aqueous oxidation of the Si-Si bond of SiF3-SiH2BH3⁻ (a cluster model of boron-doped silicon) by H2O2, 3 extra explicit H2O, [etchant] = 1 M, multistep oxidation pathway / DLPNO-CCSD(T)/CBS//B3LYP-D4 plus ωB97M-V/SMD solvation (remark: this method missed its lab check; the change with temperature is unreliable) / per-bond log10 TST rate (rate in s⁻¹) for 1 M etchant at T = 80 °C -2.5
wet-etch step in which H$_{3}$PO$_{4}$ in water breaks the Ge-Se bond of the GeSe cluster model GeH$_{2}$(OH)-SeGeH$_{3}$, reactants plus 3 explicit H2O, etchant conc. 1 M, direct non-adduct route / LC-ωPBE-D3(BJ)/SMD//B3LYP-D4 (remark: this method missed its lab check; the change with temperature is unreliable; rough, as its top isn't a saddle) / per-bond log10 TST rate (rate in s⁻¹) for 1 M etchant at T = 80 °C -0.8 / per-bond log10 TST rate (rate in s⁻¹) for 1 M etchant at T = 160 °C -0.3
Ge–Ge bond oxidation in GeH(OH)$_{2}$-GeH$_{3}$ (a germanium cluster model) by H$_{2}$SO$_{5}$ in aqueous solution, stepwise oxidation mechanism, with 3 additional explicit waters, etchant as a preformed complex at 1 M / LC-ωPBE-D3(BJ)/SMD//B3LYP-D4 (remark: this method missed its lab check; the change with temperature is unreliable; B3LYP-D4 and ωB97M-V disagree, so the saddle may be misplaced; ωB97M-V's barriers for Ge and SiGe are far above those from measured etch rates) / log10 of the Eyring rate constant per bond (s⁻¹) at 80 °C and 1 M preassociated etchant -6.7 / log10 of the Eyring rate constant per bond (s⁻¹) at 130 °C and 1 M preassociated etchant -5.5
Ge(SiH$_{3}$)(OH)$_{2}$-SiH$_{3}$ + H$_{2}$O$_{2}$ reaction in water (Ge–Si bond oxidation, cluster model of SiGe), 1 explicit waters beyond the reactants, c(etchant) = 1 mol/L, multistep oxidation / r2SCAN-D4/SMD//B3LYP-D4 (remark: this method missed its lab check; the change with temperature is unreliable; ωB97M-V's barriers for Ge and SiGe are far above those from measured etch rates) / per-bond log10 TST rate (rate in s⁻¹) for 1 M etchant at T = 80 °C -0.4
the aqueous cleavage of the Si-H bond of Si(SiH3)3-H (a cluster model of silicon) by OH⁻, 1 further explicit water, etchant at 1 mol/L, associative path / ωB97M-V/C-PCM//B3LYP-D4 (remark: this method missed its lab check; the change with temperature is unreliable; with so few waters the barrier may be far off) / per-bond log10 TST rate (rate in s⁻¹) for 1 M etchant at T = 80 °C 6.0
the aqueous cleavage of the Ga-N bond of GaCl2(H2O)-NHGa(OH)2(H2O) (a cluster model of GaN) by HCl, 3 further explicit waters, etchant at 1 mol/L, its parts already together, a path on which the metal first binds the new group / LC-ωPBE-D3(BJ)/SMD//B3LYP-D4 (remark: this method missed its lab check; the change with temperature is unreliable; the metal has fewer neighbors than in many solids, so may react far more easily than its film; the metal may hold too few waters; ωB97M-V's barriers on metals are below measured ones; forms with a further bridge, which can be much lower, were left out) / log10 of the Eyring rate constant per bond (s⁻¹) at 80 °C and 1 M preassociated etchant 1.7
the aqueous cleavage of the Ti-O bond of Ti(OH)3-OTi(OH)3 (a cluster model of TiO2) by HF2⁻, 4 further explicit waters, etchant at 1 mol/L, a path on which the metal first binds the new group / r2SCAN-D4/SMD//B3LYP-D4 (remark: this method missed its lab check; the change with temperature is unreliable; the metal has fewer neighbors than in many solids, so may react far more easily than its film; the metal may hold too few waters; ωB97M-V's barriers on metals are below measured ones; forms with a further bridge, which can be much lower, were left out) / per-bond log10 TST rate (rate in s⁻¹) for 1 M etchant at T = 80 °C 6.1
aqueous cleavage of the Si-O bond of Si(OH)3-OGe(OH)3 (a cluster model of SiGe's oxide) by HO2⁻ (keeping its O-O bond), 3 added explicit waters, c(etchant) = 1 mol/L, along the associative path / ωB97M-V/C-PCM//B3LYP-D4 (remark: this method missed its lab check; the change with temperature is unreliable) / per-bond log10 TST rate (rate in s⁻¹) for 1 M etchant at T = 80 °C 4.8
Si(GeH$_{3}$)(OH)$_{2}$-GeH$_{3}$ + H$_{2}$O$_{2}$ reaction in water (Si–Ge bond oxidation, cluster model of SiGe), 4 extra explicit H2O, [etchant] = 1 M, multistep oxidation pathway / LC-ωPBE-D3(BJ)/SMD//B3LYP-D4 (remark: this method missed its lab check; the change with temperature is unreliable; ωB97M-V's barriers for Ge and SiGe are far above those from measured etch rates) / per-bond log10 TST rate (rate in s⁻¹) for 1 M etchant at T = 80 °C -3.7
breaking of the silicon–silicon bond in SiF$_{3}$-SiF$_{3}$ (a molecular model of silicon) by the HF$_{2}$⁻ ion in water, 3 added explicit waters, c(etchant) = 1 mol/L, along the associative path / PBE0-D3(BJ)/SMD//B3LYP-D4 (remark: this method missed its lab check; the change with temperature is unreliable) / per-bond log10 TST rate (rate in s⁻¹) for 1 M etchant at T = 80 °C 6.0
aqueous cleavage of the Si-As bond of SiF3-AsH2 (a cluster model of arsenic-doped silicon) by F⁻, 3 added explicit waters, c(etchant) = 1 mol/L, along the associative path / PBE0-D3(BJ)/SMD//B3LYP-D4 (remark: this method missed its lab check; the change with temperature is unreliable) / per-bond log10 TST rate (rate in s⁻¹) for 1 M etchant at T = 80 °C 5.0
aqueous H$_{2}$SO$_{5}$ oxidation of the Si-C bond in a Si(OSiH$_{3}$)(OH)$_{2}$-CH$_{3}$ cluster representing low-k SiCOH, stepwise oxidation mechanism, with 3 additional explicit waters, etchant as a preformed complex at 1 M / r2SCAN-D4/SMD//B3LYP-D4 (remark: this method missed its lab check; the change with temperature is unreliable) / log10 of the Eyring rate constant per bond (s⁻¹) at 80 °C and 1 M preassociated etchant -2.7 / log10 of the Eyring rate constant per bond (s⁻¹) at 130 °C and 1 M preassociated etchant -2.0